Relaxed structures from a DFT study of Si substituting for Mo at the coincidence interface of tetragonal MoSi2(110) with Ru(0001)

They can include metastable forms and reference structures, such as a clean host or a free molecule. Learned potentials proposed many of the starting structures, and made any amorphous part.

A slab (Mo41Ru76Si85), relaxed in r2SCAN with the first 40 atoms held:
202
Lattice="11.2827 3.9183 0 2.2264 11.755 0 0 0 32.8" pbc="T T F"
Ru 11.174 4.045 12.641
Ru 4.517 6.763 12.632
Ru 7.718 11.385 12.621
Ru 8.414 4.146 12.697
Ru 5.794 4.339 12.726
Ru 3.049 4.601 12.699
Ru 10.044 6.391 12.733
Ru 10.327 11.201 12.713
Ru 9.198 13.716 12.724
Ru 4.152 2.087 12.823
Ru 1.459 2.294 12.751
Ru 1.868 7.049 12.75
Ru 11.603 8.72 12.773
Ru 8.821 8.961 12.766
Ru 7.291 6.722 12.864
Ru 6.128 9.218 12.923
Ru 3.401 9.275 12.852
Ru 4.854 11.588 12.882
Ru 11.992 13.379 12.906
Si 9.343 4.796 14.847
Si 4.746 4.825 14.857
Si 2.537 6.048 14.893
Si 11.501 6.079 14.883
Si 4.74 10 14.894
Si 9.266 10.03 14.899
Si 9.257 12.56 14.854
Si 2.491 0.957 14.975
Mo 2.497 3.477 15.039
Mo 4.809 7.426 15.013
Si 2.464 8.647 14.961
Si 7.117 8.63 14.982
Mo 2.495 11.251 15.018
Mo 6.958 11.342 15.02
Mo 11.532 11.267 15.026
Si 4.84 2.19 15.078
Mo 7.038 3.479 15.077
Si 7.064 5.976 15.079
Mo 9.29 7.379 15.06
Si 11.446 14.008 15.076
Si 11.501 8.676 15.174
Si 9.181 13.648 4.88
Ru 1.367 0.739 6.512
Ru 5.525 2.875 6.454
Ru 2.909 2.99 6.503
Ru 9.906 4.866 6.519
Ru 7.192 5.105 6.51
Ru 4.446 5.265 6.511
Ru 1.704 5.472 6.505
Ru 11.454 7.129 6.504
Ru 8.724 7.328 6.511
Ru 5.974 7.529 6.51
Ru 3.251 7.767 6.511
Ru 10.265 9.604 6.505
Ru 7.519 9.809 6.509
Ru 4.81 10.01 6.498
Ru 2.062 10.216 6.506
Ru 9.059 11.946 6.477
Ru 11.834 11.851 6.506
Ru 6.294 12.265 6.51
Ru 10.731 14.406 6.46
Ru 4.211 2.091 8.543
Ru 1.473 2.312 8.543
Ru 11.231 3.953 8.537
Ru 5.776 4.374 8.541
Ru 3.003 4.572 8.527
Ru 10.031 6.462 8.534
Ru 7.292 6.664 8.543
Ru 4.56 6.863 8.536
Ru 1.832 7.058 8.537
Ru 11.569 8.704 8.529
Ru 8.835 8.911 8.542
Ru 6.09 9.113 8.542
Ru 3.376 9.34 8.534
Ru 10.402 11.172 8.533
Ru 7.615 11.383 8.542
Ru 4.901 11.585 8.534
Ru 11.93 13.442 8.547
Ru 9.179 13.675 8.531
Ru 8.468 4.169 8.551
Ru 2.901 3 10.629
Ru 9.895 4.868 10.579
Ru 4.448 5.239 10.569
Ru 8.716 7.342 10.65
Ru 3.257 7.769 10.643
Ru 7.504 9.786 10.648
Ru 11.799 11.871 10.647
Ru 9.085 12.095 10.566
Ru 1.382 0.715 10.65
Ru 5.616 2.779 10.659
Ru 7.179 5.113 10.676
Ru 1.715 5.49 10.666
Ru 11.46 7.13 10.673
Ru 5.988 7.552 10.673
Ru 10.255 9.592 10.673
Ru 4.789 10.017 10.66
Ru 2.062 10.216 10.676
Ru 6.319 12.281 10.679
Ru 10.637 14.308 10.659
Si 3.642 4.119 17.243
Si 8.168 4.116 17.248
Si 3.656 6.744 17.219
Si 5.895 8.04 17.248
Si 5.88 10.653 17.225
Si 10.405 10.654 17.244
Si 3.611 11.945 17.229
Si 12.65 11.949 17.246
Si 8.122 11.955 17.225
Mo 3.639 1.511 17.257
Si 1.384 2.814 17.252
Si 5.927 2.826 17.281
Mo 1.395 5.431 17.265
Mo 5.895 5.432 17.272
Mo 10.425 5.418 17.274
Si 8.17 6.734 17.268
Si 10.382 8.024 17.3
Mo 3.637 9.337 17.252
Mo 8.139 9.358 17.256
Mo 10.393 13.245 17.261
Si 12.668 14.566 17.258
Si 4.764 2.154 19.517
Mo 2.52 3.464 19.517
Mo 7.038 3.464 19.526
Si 4.783 4.78 19.522
Si 9.303 4.776 19.515
Si 2.505 6.073 19.528
Si 7.016 6.072 19.516
Si 11.534 6.068 19.511
Mo 4.766 7.383 19.525
Mo 9.282 7.387 19.532
Si 2.518 8.693 19.504
Si 7.029 8.701 19.512
Si 11.557 8.7 19.525
Si 4.749 9.988 19.504
Si 9.262 9.993 19.518
Mo 2.498 11.298 19.521
Mo 7.011 11.305 19.519
Mo 11.53 11.302 19.518
Si 4.759 12.614 19.516
Si 9.278 12.609 19.519
Si 11.513 13.9 19.51
Mo 3.648 1.514 21.782
Si 1.394 2.824 21.774
Si 5.919 2.815 21.779
Si 3.636 4.12 21.777
Si 8.158 4.11 21.782
Mo 1.385 5.424 21.771
Mo 5.903 5.427 21.784
Mo 10.414 5.428 21.778
Si 3.644 6.731 21.8
Si 8.164 6.737 21.79
Si 5.884 8.028 21.782
Si 10.408 8.037 21.803
Mo 3.637 9.338 21.776
Mo 8.147 9.337 21.783
Si 10.415 10.645 21.776
Si 5.893 10.655 21.776
Si 8.129 11.949 21.776
Si 12.658 11.942 21.772
Si 3.615 11.951 21.775
Mo 10.401 13.251 21.781
Si 12.662 14.568 21.773
Mo 2.515 3.471 24.02
Mo 7.042 3.463 24.018
Si 11.531 6.061 24.045
Si 2.521 8.704 24.042
Si 9.249 9.991 24.049
Mo 2.497 11.301 24.012
Mo 7.009 11.301 24.017
Mo 11.537 11.294 24.018
Si 4.768 2.147 24.063
Si 4.802 4.774 24.05
Si 9.312 4.775 24.061
Si 2.474 6.053 24.106
Si 7.023 6.064 24.076
Mo 4.754 7.371 24.058
Mo 9.298 7.393 24.058
Si 7.028 8.701 24.074
Si 11.578 8.713 24.106
Si 4.74 9.99 24.058
Si 4.77 12.616 24.06
Si 9.284 12.616 24.062
Si 11.508 13.903 24.059
Mo 3.635 1.541 26.213
Si 1.4 2.779 26.244
Si 3.667 4.1 26.247
Mo 5.929 5.401 26.218
Mo 10.421 5.406 26.212
Mo 3.632 9.358 26.209
Mo 8.123 9.363 26.217
Si 10.386 10.663 26.246
Si 12.654 11.984 26.242
Mo 10.418 13.221 26.212
Si 5.948 2.824 26.305
Si 8.143 4.082 26.283
Si 3.684 6.739 26.333
Si 8.211 6.763 26.341
Si 5.841 8.001 26.34
Si 10.368 8.026 26.333
Si 5.909 10.681 26.281
Si 3.593 11.945 26.291
Si 8.105 11.939 26.303
Si 12.686 14.574 26.291
